DFT results

Calculations on the gas-phase dissociative ionization e⁻ + IrCp(thf) → Ir(thf) + Cp⁺ + 2 e⁻ (thf: tetrahydrofuran) with PBE0-D3(BJ)//ωB97X-D3(BJ) (remark: not checked against measurements; includes a large, rough spin-orbit shift; a ground state's spin is unsure) yield a thermochemical threshold energy at 0 K of 11.82 eV. With r²SCAN+rVV10, we obtain for O substituting for N at the 180° domain wall on (213̄0) in wurtzite AlN (IDB* structure, kink-kink separation 2.5 cells, kink-mediated wall motion using the existing kinks, defect charge state q = +1, areal density 1/(82 Å²) on the wall) (remark: not checked against measurements) a barrier for the same area of wall without the defect of 1.025 eV. With collision-limit rate theory on PW6B95-D3(BJ)//ωB97X-D3(BJ), we obtain for the gas-phase ligand exchange ZrF4 + Al(CH3)2Cl → ZrClF3 + Al(CH3)2F (remark: not checked against measurements; no saddle was found, and the real rate may be far lower; the pair may be trapped as a complex) a log10 of an upper bound on the rate constant in cm³ molecule⁻¹ s⁻¹ (100 °C, high-pressure limit) of -9.6, a log10 of an upper bound on the rate constant in cm³ molecule⁻¹ s⁻¹ (200 °C, high-pressure limit) of -9.5, a log10 of an upper bound on the rate constant in cm³ molecule⁻¹ s⁻¹ (300 °C, high-pressure limit) of -9.5 and a log10 of an upper bound on the rate constant in cm³ molecule⁻¹ s⁻¹ (400 °C, high-pressure limit) of -9.5. Calculations on a surface As atom (bonded to 3 In; level with the surface's top heavy atom; one of 6 alike) of clean InAs(110) slab with r²SCAN ΔSCF on r²SCAN+rVV10 geometries (remark: its calibration, in a metal, may not carry over) yield a core-level As 3d5/2 binding energy (from the vacuum level, calibrated to one measured line) of 45.21 eV. With HSE06 on r²SCAN geometries (VASP), we obtain for interstitial Na at the I3 (T2) stacking fault on (0001) in elemental silicon (Si) (space group P6₃/mmc, No. 194) (defect charge of +1) (remark: not checked against measurements) a segregation energy (on the lowest site in or beside the fault, negative if bound) of 0.008 eV. With rev-vdW-DF2//r²SCAN+rVV10, we obtain for GaMe3 adsorbed on diamond(100)-(2×1), with one H on each dimer atom (coverage 0.99 × 10¹⁴ cm⁻², molecular state) (remark: not checked against measurements) an adsorption energy (negative if bound) of -0.37 eV. Calculations on the reaction C3H9Si* + H2 → C3H10Si + H* at a full inhibitor layer of chlorotrimethylsilane (bound by SiMe3Cl + H* → SiC3H9* + HCl; 2.7 per nm²) on a-Al₂O₃ with an OH site density of 7.2 sites/nm² (A = 1.11 nm², P = 10 Pa) with transition-state theory on ωB97M-V//r²SCAN+rVV10 (remark: r2SCAN+rVV10 missed its lab check on layers' densities and losses; one patch of a glass that a learned potential made; the slab has a lower form; with estimated vibrations) yield a log10 of the net rate per site in s⁻¹, ignoring competing reactions (150 °C) of -26.6, a log10 of the net rate per site in s⁻¹, ignoring competing reactions (250 °C) of -21.0, a log10 of the net rate per site in s⁻¹, ignoring competing reactions (350 °C) of -17.3 and a log10 of the net rate per site in s⁻¹, ignoring competing reactions (450 °C) of -14.5. With LAK on r²SCAN geometries, we obtain for an H atom (neighbours Zn at 1.73 Å (which has 4 O), Zn at 1.76 Å (4 O); nearest O at 2.44 and 2.47 Å) at interstitial H (charge 0; as H on metal; nearest metals Zn at 1.7 Å, Zn at 1.8 Å, Zn at 2.9 Å, Zn at 3.2 Å and Zn at 3.2 Å) in indium zinc oxide (amorphous, 1 In per 5 Zn) (remark: a learned potential made the glass; this form is never the stable one in HSE06) an isotropic ¹H hyperfine coupling of 552 MHz, a principal ¹H hyperfine value (smallest in size) of 551 MHz, a principal ¹H hyperfine value (middle in size) of 552 MHz and a principal ¹H hyperfine value (largest in size) of 552 MHz. With rev-vdW-DF2 on r²SCAN+rVV10 geometries, we obtain for one Re atom on suspended single-layer 1H-WSe₂ containing one W vacancy (remark: the same calculation in r2SCAN+rVV10 missed its lab check) an energy relative to an adatom on the pristine sheet (at its deepest site) of -10.80 eV. With CCSD(T)//PBE0-D3(BJ), we obtain for the gas-phase reaction HfBr4 + H2S → HfBr3(SH) + HBr (remark: not checked against measurements) a reaction enthalpy at 298 K of 66.3 kJ/mol. Calculations on charge-compensated Al/Si co-doped polar orthorhombic HfO₂ (Pca2_1) with Al on 6.25% and Si on 3.12% of cation sites and vacancies on 1.56% of O sites (zero stress, one Hf₂₉Al₂SiO₆₃ SQS supercell, coherent switching path through the t-phase) with DFT (LDA) (remark: not checked against measurements; the tetragonal structure is distorted) yield a switching barrier of 69.3 meV per formula unit, an energy of the reversed state relative to the start, with the dopants left in place of 55.4 meV per formula unit and a spontaneous polarization (half the charge switched along c) of 42.4 μC/cm². Calculations on an O atom (neighbours Ga at 1.87 Å (which has 4 O), Zn at 1.90 Å (3 O), Zn at 1.99 Å (4 O), In at 2.36 Å (5 O); 2.94 Å from the defect) at an O vacancy (charge +2; the missing O was bonded to 1 Ga and 2 Zn; nearest metals Zn at 2.6 Å, Zn at 2.8 Å, Zn at 2.9 Å, Ga at 2.9 Å and Ga at 3.5 Å) in amorphous InGaZnO₄ (broadening width 1 eV, energies corrected to reproduce the experimental peak in ZnO) with r²SCAN with a full core hole (remark: not checked against measurements; a learned potential made the glass) yield a peak cross-section of the O K-edge absorption (1st of 3 peaks) of 1.21 Mb, a peak cross-section of the O K-edge absorption (2nd of 3 peaks) of 0.76 Mb and a peak cross-section of the O K-edge absorption (3rd of 3 peaks) of 0.66 Mb.